DFT results

- boron adatom on molybdenum (110): r2SCAN+rVV10 distance to the nearest Mo atom (at the easiest hop's saddle) 2.05 Å, height above the clean surface's outermost atom (at the easiest hop's saddle) 1.41 Å, Bader charge (at the easiest hop's saddle) -0.58 e, magnitude of its Hirshfeld spin moment (at the easiest hop's saddle) 0.00 μB